BaMgAg2Al (I-4m2) by HISS → lowest optical phonon at the zone centre (negative if imaginary) 76.91 cm⁻¹